NaZnP (space group P4/nmm) by GW (G₀W₀@r²SCAN) => calculated band-gap energy 1.98 eV
NaY3Bi2Te2 (space group R-3m) by r²SCAN+rVV10 => ρ_calc 6.41 g/cm³, decomposition energy (negative if stable) 6 meV atom⁻¹, cohesive energy Ec 4.39 eV atom⁻¹, total DOS at the Fermi energy 0.04 per eV per atom
HgPtSeS (space group Cm) by a calculation of effective masses (r²SCAN on HSE06's structure, without spin-orbit coupling) => lowest hole effective mass in any crystal direction 0.33 m0, hole effective mass in the heaviest direction 4.89 m0, energy separation to the next band at the valence band maximum 0.33 eV, minimum CB to CB+1 separation ΔE_min around the CBM 1.02 eV, minimum splitting between the top two valence bands near the VBM 0.26 eV
Ir5PtBe3 (space group I4mm) by r²SCAN => magnetization M 0.00 Bohr magnetons per atom
Li2CuAs (space group F-43m) by r²SCAN => ρ_calc 4.84 g/cm³, decomposition energy (negative if stable) 48 meV atom⁻¹, cohesive energy Ec 3.02 eV atom⁻¹
Cs2TeSeS (space group Cm) by r²SCAN => atomic volume 38.5 Å³/atom
ThGeTe (space group I4/mmm) by r²SCAN+rVV10 => ρ_calc 8.83 g/cm³, cohesive energy Ec 5.48 eV atom⁻¹, total DOS at the Fermi energy 0.20 per eV per atom; vs expt.: ThGeTe (tetragonal): density 8.97 g/cm³ (powder, X-ray density)
NaPdPb (space group P21/m) by GGA-PBEsol => E_form -0.22 eV atom⁻¹
Cs2Hg3Sn2S8 (space group P-1) by r²SCAN+rVV10 => ρ_calc 5.19 g/cm³, decomposition energy (negative if stable) -1 meV atom⁻¹, cohesive energy Ec 3.02 eV atom⁻¹; vs expt.: density 5.207 g/cm³ (triclinic, calculated from X-ray cell)
BaSn2Te2S (space group Imm2) by r²SCAN => magnetization M 0.00 Bohr magnetons per atom
Li2TcSi3 (space group P63/mmc) by r²SCAN => E_form -0.22 eV atom⁻¹
Li4SbBr (space group I41/a) by r²SCAN+rVV10 => magnetization M 0.00 Bohr magnetons per atom